First-principles data

Crystal, Space group, System, Method, Paramagnet's largest lasting local moment along one axis by DMFT [μB], Largest instantaneous local moment along one axis by DMFT [μB]
TlCrCl3, #15, "double counting: following, kelvin: 600", "PBEsol+DMFT at 600 K, paramagnetic", 3.9, 3.98
elpasolite-type K2LiFeF6, -, "double counting: following, kelvin: 600", "PBEsol+DMFT at 600 K, paramagnetic", 4.8, 4.83